DFT results

## α-cristobalite SiO2(101) with 4.9 single silanols per nm², N atom (in a molecule with no bond to the surface; bonded to 2 H and C; accepting an H bond from O, donating an H bond to O) of intact adsorbed ethylenediamine, coverage 0.61 per nm²
HSE06 ΔSCF on r²SCAN+rVV10 geometries results
remark: not checked against measurements
core-level N 1s binding-energy shift (relative to N bonded to 2 H and C in gaseous ethylenediamine, a mean over 2 such atoms): 0.38 eV